First-principles data

Q: What does r2SCAN+rVV10 give for HfTlCsCl6 (P-31c)?
A: The energy above the ground-state hull is 90 meV per atom, the E_coh is 4.00 eV atom⁻¹, the ρ is 3.84 g cm⁻³ and the heat of formation with spin-orbit effects included is -2.013 eV atom⁻¹.

Task: estimate the r2SCAN result for Pd4La2GeSb3 (P-4m2).
Answer: ⟨q_Bader⟩(La) 1.61 e, ⟨q_Bader⟩(Pd) -0.71 e, ⟨q_Bader⟩(Ge) -0.07 e and ⟨q_Bader⟩(Sb) -0.11 e

Q: What does r2SCAN give for In2ZnSc (P4/mmm)?
A: The E_form is -0.39 eV atom⁻¹.

Task: estimate the r2SCAN result for Mg4IrIn3 (P4/mmm).
Answer: Im ε_inter at ħω = 3 eV 9.5 and Im ε_inter at ħω = 5 eV 2.9